1. Ti6BGaSi in P-6: PBE ΔH_mix relative to Ti6BSi2 (P-62m) and Ti6BGa2 (P-62m) 0.372 meV atom⁻¹